DFT results

At the HSE level, rhombohedral Na3Ce3ThS8 [R-3m, #166] shows a calculated least direct gap of 3.02 eV.
According to r2SCAN shifted to the HSE06 gap + spin-orbit coupling, tetragonal KTlIn2Te4 [I422, #97] has a refractive index at 589 nm (across c) of 3.71 and a refractive index at 589 nm (along c) of 4.04.
According to r²SCAN, tetragonal Sc3RuCu2 [P4/mmm, #123] has a plasma frequency of 5.23 eV, a rms Fermi velocity of 5.47 ×10⁵ m/s, a resistivity times mean free path of 10.2 ×10⁻¹⁶ Ω m², a lowest plasma frequency of 5.01 eV, a highest plasma frequency of 5.65 eV and a resistivity times mean free path along best axis of 9.06 ×10⁻¹⁶ Ω m².
At the r²SCAN level, tetragonal Sr2PdGa3Al4 [P-4m2, #115] shows a formation energy of -0.50 eV/atom.
According to r²SCAN, orthorhombic Zr6CuZn5 [Immm, #71] has a colour CIELAB (L*) of 79, a colour CIELAB (a*) of -1, a colour CIELAB (b*) of 4 and a colour CIELAB (C*) of 5.
At the r2SCAN+U level, trigonal RbMnPuCl6 [P-31c, #163] shows a quadrupole coupling size (Mn) of 1.85 MHz, a highest NQR line (Mn) of 0.509 MHz, a field gradient Vzz (Cl) of -4.92 ×10²¹ V/m², a field gradient's asymmetry (Cl) of 0.50, a quadrupole coupling size (Cl) of 9.72 MHz and a highest NQR line (Cl) of 5.06 MHz.
At the r²SCAN level, Nb3Cr8Al [R3m] (remark: metallic, and in good metals electrons carry most of the heat) shows a bulk over shear modulus of 2.59, a longitudinal sound speed of 6.88 km/s, a transverse sound speed of 3.47 km/s, a mean sound speed of 3.89 km/s, a Debye temperature of 487 K and a minimum lattice thermal conductivity of 1.4 W/(m K).
According to HSE, K2SbBr5 [C2] has a calculated least direct gap of 2.36 eV, a calculated band gap with spin-orbit coupling of 2.27 eV and a calculated least direct gap with spin-orbit coupling of 2.30 eV.
According to r2SCAN+U, BiMgFeO5 [P21/c] has a sizes of spin moments (with spin-orbit coupling, Fe) of 3.85 μB.
According to r²SCAN, BiSc2TeO8 [Cmmm] (remark: metallic, and in good metals electrons carry most of the heat) has a bulk over shear modulus of 2.09, a longitudinal sound speed of 6.80 km/s, a transverse sound speed of 3.68 km/s, a mean sound speed of 4.10 km/s, a Debye temperature of 525 K and a minimum lattice thermal conductivity of 1.5 W/(m K).
At the r2SCAN+rVV10 level, monoclinic RbNaTl2Cl4 [P2/m, #10] shows a mean electron effective mass of 0.80 m_e.
At the r²SCAN level, monoclinic Sc4GaAsTe2 [P2/m, #10] shows a states at the Fermi level per eV per atom of its element (Sc 3d) of 0.38, a states at the Fermi level per eV per atom of its element (Ga 4s) of 0.001, a states at the Fermi level per eV per atom of its element (Ga 4p) of 0.39, a states at the Fermi level per eV per atom of its element (As 4s) of 0.001, a states at the Fermi level per eV per atom of its element (As 4p) of 0.034 and a states at the Fermi level per eV per atom of its element (Te 5s) of 0.001.
According to r2SCAN+U, monoclinic Pu2TiF8 [C2/m, #12] has a sizes of spin moments (with spin-orbit coupling, Pu) of 4.37 μB and a sizes of spin moments (with spin-orbit coupling, Ti) of 1.10 μB.
According to r²SCAN, tetragonal Y2Pd4InGa3 [P-4m2, #115] has an absorption of a small sphere in water (400 to 700 nm) of 27 μm²/μm³ and an absorption of a small sphere in water (700 to 1350 nm) of 4.6 μm²/μm³.
According to r²SCAN, LaPt4Zn2Al [R-3m] has a field gradient Vzz (La) of -13.1 ×10²¹ V/m², a field gradient's asymmetry (La) of 0.00, a quadrupole coupling size (La) of 65.4 MHz, a highest NQR line (La) of 14.0 MHz, a field gradient Vzz (Zn) of 4.93 ×10²¹ V/m² and a field gradient's asymmetry (Zn) of 0.00.
According to r²SCAN, tetragonal HfTiAu [P4/nmm, #129] has a mean Bader charge (Hf) of 0.78 e, a mean Bader charge (Ti) of 0.42 e and a mean Bader charge (Au) of -1.20 e.
According to r²SCAN, tetragonal ordered Hf0.5Zr0.5O2 [I41/a, #88] has a mean Bader basin volume (Hf) of 9.8 Å³, a mean Bader basin volume (Zr) of 9.8 Å³ and a mean Bader basin volume (O) of 11.9 Å³.
According to r²SCAN, tetragonal SrMg2Pd2 [I4/mmm, #139] has a permittivity at 633 nm (ε1) of -11 and a permittivity at 633 nm (ε2) of 8.3.
According to r²SCAN, monoclinic Sc2Rh3Ir3B4 [P2/m, #10] has a volume of 12.7 Å³/atom.
At the r2SCAN+U+rVV10 level, orthorhombic Tl5MnCl8 [Cmmm, #65] shows an energy above hull of 115 meV/atom, a density of 4.64 g/cm³ and a formation energy with spin-orbit coupling of -1.066 eV/atom.
At the r²SCAN level, hexagonal Tb3CuSiS7 [P63, #173] shows a mean Bader basin volume (Tb) of 16.0 Å³, a mean Bader basin volume (Cu) of 12.6 Å³, a mean Bader basin volume (Si) of 5.3 Å³ and a mean Bader basin volume (S) of 25.2 Å³.
At the r2SCAN+rVV10 level, trigonal Cs3CeCu2Br9 [P-3m1, #164] shows a states at the Fermi level per eV per atom of its element (Ce 5d) of 0.055, a states at the Fermi level per eV per atom of its element (Ce 4f) of 5.44, a states at the Fermi level per eV per atom of its element (Cu 3d) of 1.36 and a states at the Fermi level per eV per atom of its element (Br 4p) of 0.18.
At the r2SCAN+U level, Mg6NiCoO8 [P4/mmm] shows an electron density of states mass of 19 m_e, an effective density of conduction states at 300 K of 2.1e+21 per cm³, a distance to the next conduction band of its spin of 0.01 eV, a hole mass of 4.7 m_e, a hole density of states mass of 5.3 m_e and an effective density of valence states at 300 K of 3.1e+20 per cm³.
At the r2SCAN+U level, Na4FePtO6 [C2] shows an electrons per atom (filled shells, Fe 3d) of 5.6, a band centre from the Fermi level (filled shells, Fe 3d) of -5.97 eV, an electrons per atom (filled shells, Pt 5d) of 7.5, a band centre from the Fermi level (filled shells, Pt 5d) of -4.10 eV, an electrons per atom (filled shells, O 2p) of 5.1 and a band centre from the Fermi level (filled shells, O 2p) of -2.76 eV.